Formula  Space group  Case  Method  Remark  Result
(010)-oriented ordered InAs0.25P0.75 surface  No. 38  -  DFT-r2SCAN  -  surface energy σ 0.68 J/m²
Ac4GeTe3  Cmmm  wavelength: 633, thickness: 10  r2SCAN+rVV10, from the optical spectrum  -  Drude plasma energy ħω_p 3.19 eV
SnGe2Si  I-42d  -  r2SCAN+rVV10  -  average volume per atom 24.4 A^3/atom
Zn3BeSe4  No. 215  -  DFT-HSE06  -  net spin moment 0.00 μ_B/atom
ordered RuSe0.5S1.5  No. 4  lanthanum-for-ruthenium substitution (LaRu)  a hydrogen-like model (on r2SCAN's band mass)  a hydrogen-like estimate  donor transition level below the conduction band minimum 0.01 eV
Bi16Ti15MoO56  No. 2  -  DFT-r2SCAN  -  crystal density 7.44 g cm⁻³; energy relative to competing phases 46 meV atom⁻¹; E_coh per atom 5.43 eV/atom
(11-20)-oriented La7ScTi8Sb8O48 surface  No. 149  -  DFT-r2SCAN  perhaps lowered by a distortion  surface energy σ 2.04 J/m²
Ti10Ga3Sb3  P-62m  -  DFT-r2SCAN  -  formation energy -0.54 eV/atom